Formula; Space group; System; Functional; Remark; Result
Ir(hfac)(CO)2 adsorbed on Ir(211) precovered with 2.2 B per nm²; -; 1.82 nm² cell, hfac: hexafluoroacetylacetonate; r2SCAN+rVV10//rev-vdW-DF2; the same calculation in rev-vdW-DF2 missed its lab check on clean surfaces; adsorption energy (negative if bound) -3.90 eV
one molybdenum atom adsorbed on a 1T-phase PtSe2 monolayer; -; -; r2SCAN+rVV10; "this method missed its lab check on metal adatoms; the adatom is metastable, as it's lower once it enters or rearranges the surface"; adsorption energy from the free atom (negative if bound) -2.534 eV
HfO2 (amorphous, 6.7 surface OH per nm²); -; "surface O atom (bonded to H and 2 Hf, and to Ta of the adsorbate; 2.4 Å below the adsorbate-free surface's top heavy atom) beside intact adsorbed TaF5, adsorption density 0.84 nm⁻²"; r2SCAN on r2SCAN+rVV10 geometries; one small patch, and a learned potential made the glass; "Bader charge of O (ground state) -1.31 e; Bader charge of O (with the core hole, counting its charge) -0.85 e"
alpha-quartz GeO2; P3121; Hf on Ge's site next to a vacancy of Ge, charge -1, spin 1/2, about C1 symmetry, nucleus: Hf with 6 O at 1.97 to 2.57 Å, part of the defect, 2.57 Å from the atom with the most spin; hybrid DFT (HSE06); the isotropic part lacks core polarization; "isotropic ¹⁷⁷Hf hyperfine coupling a -4.85 MHz; axial ¹⁷⁷Hf hyperfine coupling b (A∥ = a + 2b) -0.22 MHz"
in-plane Bi diffusion at the Cu(111)/TiN(111) coincidence interface (Ti-terminated TiN); -; coincidence-site match of 4:3 surface cells, θ = 30°, TiN strain -2.4%, -2.4%; DFT (r2SCAN); "this method missed its lab check; an idealized interface"; segregation energy from its most stable site in bulk Cu (negative if bound) -0.40 eV
elementary reaction SiH3SiH2SiH2* → SiH2SiH2* + SiH3* on the Sc–Si termination of ScSi(010) (indices for a cell with c < a < b); -; -; harmonic transition-state theory on rev-vdW-DF2; this method missed its lab check on barriers; log10 of the backward rate constant in s⁻¹ (300 °C, per site at unit coverages) 4.1
amorphous Ga2O3 (a-Ga2O3); -; O atom (bonded to 3 Ga at 1.89 to 1.94 Å), defect-free quenched configuration #6; DFT (r2SCAN); "such values missed their lab check; a learned potential made the glass"; "quadrupole coupling C_Q of ¹⁷O 5.84 MHz; field-gradient asymmetry η 0.62"
4H-SiC; -; C–S defect pair (CSi–SC), 4H phase, q = 0, C and Si lattice sites with 4 C–Si distances of 1.88–1.90 Å and 4 Si–C distances of 1.88–1.89 Å, respectively; DFT (r2SCAN); -; "Bader charge of C (one atom 1.3 Å from the defect's centre) -0.33 e; Bader charge of C (mean over 3 atoms 2.0 Å from the defect's centre) -2.05 e; Bader charge of Si (mean over 3 atoms 2.9 Å from the defect's centre) 2.73 e; Bader charge of C (mean over 2 atoms 3.4 Å from the defect's centre) -2.73 e; Bader charge of Si (mean over 3 atoms 3.4 Å from the defect's centre) 2.74 e; Bader charge of C (mean over 3 atoms 4.1 Å from the defect's centre) -2.76 e"
V_O+H+F near the interface of amorphous HfO2 on amorphous SiO2; -; in the amorphous HfO2, 1.2 Å away from interface 1; hybrid DFT (HSE06); "one site in one model; this method missed its lab check"; isotropic Hf-177 hyperfine coupling of the atom with the most spin (charge state +1) 133.0 MHz
gas-phase ligand exchange between WO2Cl2 and BBr3 to form WO2BrCl and BBr2Cl; -; -; CCSD(T)//ωB97X-D3(BJ); "not checked against measurements; its basis overbinds saddles with such heavy atoms, so the barrier is probably too low"; transition-state enthalpy at 298 K (relative to the separated reactants, singlet path, step 1 of 2) 25.5 kJ/mol
Ga-Zn-O in the amorphous phase (Ga:Zn at. ratio 1:5); -; "Zn atom (neighbours O at 1.89 and 1.97 Å; H at 1.58 Å; nearest metal Zn at 3.16 Å; 1.58 Å from the defect) at an O vacancy with one H 2.4 Å away (charge 0; as H on metal; the missing O was bonded to 1 Ga and 3 Zn; the metals nearest to the vacant site are Ga at 1.7 Å, Zn at 2.1 Å, Zn at 2.1 Å, Zn at 2.5 Å and Ga at 3.2 Å)"; HSE06 on r2SCAN geometries; "a learned potential made the glass; this form is never the stable one in HSE06"; "net s spin on the atom (in its PAW sphere) -0.001 electrons; net p spin on the atom (in its PAW sphere) 0.012 electrons; net d spin on the atom (in its PAW sphere) 0.008 electrons"
otherwise uncovered (10-10) surface of InN; -; "reaction Al(CH3)2* + H* → AlCH3* + CH4(g) (elimination from an adsorbed fragment; the group's CH3 leaves with the other site's H) at two bonded surface atoms (In-H and N-Al(CH3)2), 1.61 nm² simulation cell"; rev-vdW-DF2//r2SCAN+rVV10; "not checked against measurements; the surface rearranged as it relaxed"; desorption energy of the gaseous product 0.16 eV
monolayer α-In2Se3-type In2SSe2 whose planes run Se, In, S, In, Se from the bottom; -; AbCaB form, metals in octahedral sites and middle anion centred, fixed polar-phase cell; DFT (PBEsol); not checked against measurements; energy relative to the polar form 164.58 meV per 5-atom cell
In-Ga-O in the amorphous phase (In:Ga at. ratio 3:1); -; "O atom (bonded to 4 In; 2.64 Å from the defect) at an O vacancy holding one H (charge +1; as H on metal; the missing O was bonded to 4 In; nearest metals In at 2.0 Å, In at 2.2 Å, In at 2.4 Å, In at 2.6 Å and In at 3.3 Å)"; DFT (r2SCAN); "not checked against measurements; a learned potential made the glass; without the cell's charged background, about 0.2 eV higher per unit of positive charge; with the core hole its sign may differ"; "initial-state O 1s binding-energy shift (relative to its element's mean in the defect-free film) 0.22 eV; initial-state O 1s binding-energy shift (relative to the same atom without the defect) 0.41 eV"
aqueous oxidation of the Si-Si bond of Si(OH)3-SiH2BH3⁻ (a cluster model of boron-doped silicon) by peracetic acid; -; 1 M etchant, +3 explicit H2O, multi-step oxidation; ωB97M-V/SMD//B3LYP-D4; this method missed its lab check; "gas-phase electronic part of the Gibbs energy barrier at 25 °C -32.1 kJ/mol; continuum solvation part of the Gibbs energy barrier at 25 °C 43.5 kJ/mol; zero-point part of the Gibbs energy barrier at 25 °C 14.4 kJ/mol; thermal enthalpy part of the Gibbs energy barrier at 25 °C -7.5 kJ/mol; entropic (-TΔS) part of the Gibbs energy barrier at 25 °C 71.2 kJ/mol"
cubic GaAs; -; substitutional O on the As site (OAs), overall spin moment 0 μB when the defect charge is +1, 1 μB when it is 0; DFT (r2SCAN); "one charge is never the lowest (negative U); such energies were too low in their lab check"; "vertical photoionization energy (electron release from charge 0) 0.58 eV; vertical emission energy if radiative (hole capture at charge 0) 0.37 eV"
In-Zn-O in the amorphous phase (In:Zn at. ratio 5:1); -; "O atom (bonded to 3 In and 1 Zn; 3.30 Å from the defect) at an O vacancy (charge 0; the missing O was bonded to 3 In; nearest metals In at 2.3 Å, In at 2.3 Å, In at 2.4 Å, In at 2.8 Å and In at 3.2 Å)"; HSE06 on r2SCAN geometries; "such values missed their lab check; a learned potential made the glass"; quadrupole coupling C_Q of ¹⁷O -3.05 MHz
the reaction CH* → C* + H* on Si-terminated tetragonal WSi2(112) precovered with 12.1 O per nm²; -; 1.24 nm² cell; harmonic transition-state theory on RPBE//rev-vdW-DF2; "the surface itself rearranges; the layer rearranges into a higher form than its reference, and a lower one may exist; may include a further rebuilding of the surface"; "log10 of the forward rate constant in s⁻¹ (200 °C) 5.2; log10 of the forward rate constant in s⁻¹ (300 °C) 6.7; log10 of the forward rate constant in s⁻¹ (400 °C) 7.7; log10 of the backward rate constant in s⁻¹ (300 °C, per site at unit coverages) 11.0"
ferroelectric LiTaO3; R3c; Se on O's site, in the growth that favours it most, with chemical potentials relative to the elements of -0.09 eV for Se and -3.31 eV for O; r2SCAN with HSE06 band edges; not checked against measurements; "formation energy with Fermi level at valence band top (charge +4) -7.53 eV; formation energy with Fermi level at valence band top (charge +3) -4.72 eV; formation energy with Fermi level at valence band top (charge +2) -2.94 eV; formation energy with Fermi level at valence band top (charge +1) -0.01 eV; formation energy with Fermi level at valence band top (charge 0) 2.76 eV; formation energy with Fermi level in mid gap 2.50 eV"
α-cristobalite SiO2(101) with 4.9 single silanols per nm²; -; "band of the Zr-O stretch of O bonded to Hf and Zr (mixed with the Hf-O stretch of O bonded to Hf and Zr; one mode per cell) at the reacting site after the step Hf-O-H* + ZrCl4 → Hf-O-ZrCl3* + HCl (earlier: HfCl4 binds at O-H and loses Cl as HCl, then H2O replaces the grafted group's Cl with OH, releasing HCl (three times)), 1.6 nm² cell"; rev-vdW-DF2; the product may have lower forms; mean length of the stretching bonds 1.957 Å
Ga3AlP4; P-43m; Ta on Ga's site, an ordered alloy, with the pure elements as reservoirs; hybrid DFT (HSE06); "a hybrid suits this metal reservoir poorly; not checked against measurements"; "formation energy with Fermi level in mid gap 2.17 eV; most stable charge with Fermi level in mid gap 0.00 e; formation energy with Fermi level at valence band top (charge +2) 0.78 eV; formation energy with Fermi level at valence band top (charge +1) 1.17 eV; formation energy with Fermi level at valence band top (charge 0) 2.17 eV; formation energy with Fermi level at valence band top (charge -1) 4.39 eV"
diffusion of the N vacancy along the Σ3 (111)[1-10] symmetric tilt grain boundary in rock-salt TiN; -; -; RPBE; not checked against measurements; segregation energy from the same defect in bulk TiN (negative if bound) -0.06 eV
TaB2; P6/mmm, no. 191; bound Cl–vacancy pair, with the vacancy on the Ta site,; DFT (r2SCAN); "not checked against measurements; the real crystal is probably full of vacancies, unlike this ideal one; the small cell strains the interstitial, raising its energy"; "log10 of the vacancies per host atom needed to trap half of the Cl (100 °C) -60.2; log10 of the vacancies per host atom needed to trap half of the Cl (400 °C) -33.9; log10 of the vacancies per host atom needed to trap half of the Cl (800 °C) -21.8"
an extra Li atom in amorphous TeO2; -; charge +1, mean over cells; DFT (r2SCAN); "not checked against measurements; a learned potential made the glass"; barrier to migrate 10 Å from its lowest site 1.00 eV